Calculated properties

Q: What does PBEsol on r²SCAN+rVV10 geometries give for a vacuum-separated HfO2 (-111) slab containing 6 cation layers and constructed from the monoclinic structure (space group P21/c) (H2O-covered faces (2 per face), doped with 2 Al on Hf sites and 1 O vacancy per 44 Å² cell, dopants at the film center) (remark: not checked against measurements; sensitive to the arrangement of H)?
A: The doping-induced change in vacuum-level offset (absolute value) is 0.04 eV.